{"formula": "B diffusion along the coincidence interface of Cu(111) with N-terminated WC-type TaN(0001)", "case": "4:3 lattice match, 30° rotation, strains of -0.6% and -0.6% in TaN", "xc": "r²SCAN", "remark": "this method missed its lab check; an idealized interface", "excess energy of B on a substitutional site over the most favorable B configuration there [eV]": 0.00, "energy of interstitial B above the most favourable B configuration there [eV]": 0.26}
{"formula": "a-InGaZnO4 with OH coverage of 6.9 nm⁻²", "case": "Ta atom (in C8H20N2OTa; bonded to 2 N and O, and to 3 O of the surface) of the adsorbed product of the step O-Ta(NtBu)(NEt2)2* + H2O → O-Ta(NtBu)(NEt2)(OH)* + HNEt2 (earlier: Ta(NtBu)(NEt2)3 binds at O-H and loses NEt2 as HNEt2), adsorption density 0.86 nm⁻²", "xc": "r2SCAN ΔSCF on r2SCAN+rVV10 geometries", "remark": "its lab check passed, but had no case like this; one small patch, and a learned potential made the glass; the surface is metastable, as it has a lower form; its calibration, in a metal, may not carry over; the product may have lower forms; less sure for a transition metal in a compound", "Ta 4f7/2 core-level binding energy (CLBE, from the surface's pre-adsorption vacuum level, aligned to one measured peak) [eV]": 28.96}
{"formula": "adsorbed AlClI3 → adsorbed AlI3 + adsorbed Cl on θ-CuAl2(101) with Al/Cu termination", "xc": "RPBE//rev-vdW-DF2", "remark": "this method puts whole depositions too far uphill", "Δ_rE for separately adsorbed species [eV]": -0.62}
{"formula": "α-Al2O3", "sg": "R-3c, no. 167", "case": "Ni_i, charge +1, spin 1/2, about Ci symmetry, nucleus: Al with 6 O at 1.84 to 2.01 Å and 1 Ni at 2.18 Å, 2.18 Å from the atom with the most spin, mean of 2 alike", "xc": "DD-PBE0 on HSE06 geometries", "²⁷Al quadrupolar coupling constant [MHz]": -4.45, "Voronoi spin population of the atom [electrons]": -0.007}
{"formula": "α-cristobalite SiO2(101) surface with 4.9 single silanol groups per nm²", "case": "surface O atom (bonded to H and Si, and to Zr of the adsorbate; 0.1 Å above the adsorbate-free surface's top heavy atom) beside intact adsorbed Zr(OEt)4, adsorption density 0.61 nm⁻²", "xc": "PBEsol ΔSCF on r2SCAN+rVV10 geometries", "remark": "its lab check passed, but had no case like this", "O 1s core-level binding energy (CLBE, from the surface's pre-adsorption vacuum level, aligned to one measured peak) [eV]": 538.58, "O 1s binding energy shift relative to the substrate peak [eV]": 0.64}
{"formula": "H-covered Si(100)-p(2×1) with all dimers doubly occupied (one H per dimer Si)", "case": "C atom (in C4H12N2Sb; bonded to 3 H and N; one of 4 alike) of the adsorbed product of the step Si-H* + Sb(NMe2)3 → Si-Sb(NMe2)2* + HNMe2, adsorption density 0.85 nm⁻²", "xc": "r2SCAN ΔSCF on r2SCAN+rVV10 geometries", "remark": "not checked against measurements; the product may have lower forms", "initial-state part of the C 1s shift (relative to C bonded to 3 H and N in gaseous Sb(NMe2)3) [eV]": 0.42}
{"formula": "m-HfO2", "case": "nearest-neighbor Si_Hf–V_O pair, O site, CN = 3 (Hf), d_avg = 2.08 Å, M = 0 μB (q = -2), 1 μB (q = -3), metastable at q = -2", "xc": "r²SCAN", "remark": "it has rearranged away from the named sites; one charge is never the lowest (negative U); the host also self-traps holes; such energies were too low in their lab check", "vertical photoluminescence energy for hole capture at charge -3 [eV]": 2.98}
{"formula": "the reactant complex of the gas-phase oxidative addition Pt(CH3)2(CO) + CH3CH2I → Pt(C2H5)(CH3)2I(CO)", "case": "singlet", "xc": "r2SCAN-D4//ωB97X-D3(BJ)", "remark": "not checked against measurements", "enthalpy relative to the separated reactants at 298 K [kJ mol⁻¹]": -74.8}
{"formula": "cubic BAs", "sg": "F-43m, no. 216", "case": "Zr_i, minimum-energy geometry along the jump path", "xc": "r²SCAN", "remark": "not checked against measurements", "algebraically smallest eigenvalue of P_ij, the elastic dipole tensor, in the 0 charge state (positive if the crystal expands) [eV]": 12.9, "middle principal value of the elastic dipole tensor P_ij at q = 0 (positive = expands the crystal) [eV]": 12.9, "largest principal value of the elastic dipole tensor in charge state 0 (positive for lattice expansion) [eV]": 52.5}
{"formula": "GaF3 in amorphous form", "case": "reaction Ga* + 3 F* + 2 NH3(g) → Ga vacancy + GaF3(NH3)2(g) at a top Ga atom (originally bonded to 5 F), 1.39 nm² surface cell", "xc": "RPBE//r2SCAN+rVV10", "remark": "not checked against measurements; one site of one small amorphous model", "overall reaction energy, normalized per atom removed [eV]": -0.24}
{"formula": "reaction HfF4* + Si* → HfF3* + SiF* on Si-terminated HfSi(210) (axes b < c < a)", "xc": "r2SCAN+rVV10//rev-vdW-DF2", "remark": "the same calculation in rev-vdW-DF2 missed its lab check; the saddle is only one stage's, and another may be higher; the barrier may be too low, as DFT didn't follow the whole path; DFT didn't follow the whole path", "ΔE‡ from the separately adsorbed reactants [eV]": 1.36}
{"formula": "monoclinic Ga2O3", "case": "nearest-neighbor H_i–O_i pair, spin-polarized, total moment 1 μB at charge state 0 and 0 μB at charge state -1, not the lowest-energy structure but a metastable one at charge state 0", "xc": "r2SCAN + one-dimensional multiphonon theory with HSE06 coupling", "remark": "one charge is never the lowest (negative U); the host also self-traps holes; from an extrapolated curve; near or past the s-wave limit, so it only shows fast capture; such values missed their lab check badly, and real capture can be far faster", "σ_p(T = 300 K) for direct multiphonon capture of a hole at a defect of charge -1 [cm²]": 3e-12}
{"formula": "GaN", "case": "nearest-neighbor Mn_Ga–V_N pair, charge +1, spin 2, about Cs symmetry, nucleus: Mn with 3 N at 1.92 to 1.93 Å, part of the defect and with the most spin", "xc": "PBEsol on HSE06 geometries", "remark": "not checked against measurements; the sign means little, as η is near 1", "nuclear quadrupole coupling constant of ⁵⁵Mn [MHz]": -62.7}
{"formula": "amorphous Al2SiO5 network", "case": "reaction Al-O + NH3 → Al-NH2 + H-O of one molecule with one Al-O bond, single site chosen for a low-energy TS and product: bond length 1.72 Å, Al under attack bound to 4 O, departing O bound to 2 Al with a bond angle of 169°", "xc": "PBE0-D3(BJ) on r2SCAN+rVV10 geometries", "remark": "not checked against measurements; a learned potential made the glass; other bonds change too; the search is unsure in glasses with a metal", "encounter complex energy relative to the infinitely separated molecule and glass [eV]": -1.80}
{"formula": "bare Ru(0001)", "case": "band of the symmetric C-H stretch of CH3 bonded to N (one mode per cell) at the reacting site after the step NMe2* → NMe* + CH3* (earlier: NMe2 is adsorbed alone), 1.0 nm² cell", "xc": "rev-vdW-DF2", "remark": "not checked against measurements; the product may have lower forms", "IR intensity per cell from the dynamic dipole normal to the surface [km/mol]": 13}
{"formula": "SiC", "sg": "F-43m, no. 216", "case": "Si-site Mg in the core of the 30° Si-core Shockley partial, Burgers vector 1/6⟨112⟩, line along ⟨110⟩, glide plane (111), core structure: glide set, with its core atoms paired along the line, one defect per 12.3 Å of line", "xc": "r²SCAN", "shortest bond length of Mg at the dislocation core in the 0 charge state [Å]": 2.00, "Loewdin partial charge of the magnesium atom at the dislocation core, for overall defect charge 0 [e]": 1.56, "distance from the dislocation core center to the most stable site, q = 0 [Å]": 0.5, "percentage excess in Voronoi volume, in the pristine core, at its preferred site in charge state 0 [%]": 11.9}